When a neutral Vac_{S} center in MoTaS2Te2 (P-6m2, no. 187) (24 atoms/cell) is calculated with PBE+D3(BJ), the mean radial displacement of the defect's first coordination shell (positive outward) is 0.183 Å and the greatest distance moved by any host atom is 0.460 Å.

We ran PBE on δ-WN (P-6m2) and found that its lattice parameter a is 2.866 Å, its cell length c is 2.900 Å, its ρ is 15.92 g/cm³, its mean nearest-neighbour distance is 2.200 Å and its minimum atomic pair distance r_min is 2.200 Å. As measured, it has a = 2.893, c = 2.826 Å (hexagonal, WC type (Bh), possibly oxygen-containing) and a density of 15940 kg/m³ (hexagonal).

When a Sb_{Ti} center (site 2 of 2) in Ti4HfSe10 (P-3m1, no. 164) (1 of 12 replaced) is calculated with PET-OMat-S (machine-learned potential) (remark: doubtful: it includes the strain energy of another functional's geometry), the substitution energy E_sub is 3.19 eV.

We ran LDA on the (110) surface of chalcopyrite ZnSiP2 (I-42d) (9.5 Å film) (remark: doubtful: it includes the strain energy of another functional's geometry) and found that its γ_surf is 1.09 J/m2.

We ran LDA on Al2Mo(010) (Cmmm, no. 65) (thickness t = 18.2 Å) (remark: doubtful: it includes the strain energy of another functional's geometry) and found that its γ_surf is 2.18 J/m2.

When T′-CuLa2O4 (I4/mmm, no. 139) is calculated with PBEsol+D3(BJ) (remark: doubtful), the average DOS within approximately ±0.2 eV of the Fermi level is 0.167 states/eV per atom.

When PtRu2(010) (Immm, no. 71) (thickness t = 9.6 Å) is calculated with LDA+SOC (remark: doubtful: it includes the strain energy of another functional's geometry), the γ_surf is 3.39 J/m2.

When Nb2TaHfC4 (P4mm, no. 99) is calculated with r²SCAN+SOC, the average DOS within approximately ±0.4 eV of the Fermi level is 0.300 states/eV per atom.

We ran PBEsol on a neutral Vac_{As} center (5-fold site) in Zr2As3Se (P4mm, no. 99) (24 atoms/cell) and found that its average DOS within approximately ±0.4 eV of the Fermi level is 0.341 states/eV per atom.

We ran PBEsol on Ru2GeSi(100) (P21, no. 4) (thickness t = 14.3 Å) and found that its γ_surf is 2.04 J/m2.

When SiC (P3m1, no. 156) is calculated with PBE, the theoretical maximum gap around the Fermi energy is 1.751 eV and the theoretical occupied-unoccupied gap is 1.751 eV. Measurements on SiC (4H, P63mc) find a band gap of 3.26 eV (indirect).

We ran PBE+D4 on AlGaCu(110) (F-43m, no. 216) (thickness t = 6.1 Å) (remark: doubtful) and found that its average DOS within approximately ±0.2 eV of the Fermi level is 0.385 states/eV per atom.

We ran PET-MAD-S 1.6 (machine-learned potential) on SiGe4C7 (Cm, no. 8) and found that its bulk modulus B0 is 121 GPa.

We ran PBEsol on Sm3InN (Pm-3m) and found that its magnetic moment is 3.48 Bohr magnetons per atom.

When AlIn2PSb2(010) (Cm, no. 8) (thickness t = 4.4 Å) is calculated with LDA, the VBM depth below vacuum is 5.28 eV.

We ran PBE+D3(BJ) on a sheet of CuSb2GaSe5 (P3m1) (2 layers) and found that its cleavage energy is 0.44 J/m2.